Calculated properties

rhombohedral RbLaIn2Cl6 (R3)
functional: r²SCAN+rVV10
m_e*: 14.00 m0